Simulation summary

Calculations on Mg<sub>5</sub>Zn<sub>2</sub>O<sub>7</sub> in I4/mmm with DFT-PBEsol (remark: without LO-TO splitting) yield a highest zone-center phonon frequency of 652 cm⁻¹.
With DFT-PBEsol, we obtain for Ti<sub>4</sub>C<sub>2</sub>SiSn in P-6m2 a calculated band gap of 0.00 eV.